Compound, Symmetry, Functional, Result
NaAg₂CuCl₆, "P1, triclinic", r2SCAN+U, sodium electric field gradient (V_zz) -0.47 ×10²¹ V/m²; EFG asymmetry parameter η at the Na site 0.38; modulus of the sodium nuclear quadrupole coupling e²Qq/h 1.18 MHz; highest ν_NQR(Na) 0.605 MHz; copper electric field gradient (V_zz) -13.7 ×10²¹ V/m²; EFG asymmetry parameter η at the Cu site 0.02
Hf₃Fe₂Zn, "P4/mmm, tetragonal", r2SCAN, zinc electric field gradient (V_zz) 0.44 ×10²¹ V/m²; EFG asymmetry parameter η at the Zn site 0.00; modulus of the zinc nuclear quadrupole coupling e²Qq/h 1.28 MHz; highest ν_NQR(Zn) 0.385 MHz
Ag₂Au₃Sb, "Cmmm, orthorhombic", r2SCAN, silver electric field gradient (V_zz) -2.76 ×10²¹ V/m²; EFG asymmetry parameter η at the Ag site 0.07; antimony electric field gradient (V_zz) -6.33 ×10²¹ V/m²; EFG asymmetry parameter η at the Sb site 0.09; modulus of the antimony nuclear quadrupole coupling e²Qq/h 83.1 MHz; highest ν_NQR(Sb) 24.9 MHz
UWB₄, "Cmmm, orthorhombic", r2SCAN, tungsten electric field gradient (V_zz) 9.30 ×10²¹ V/m²; EFG asymmetry parameter η at the W site 0.78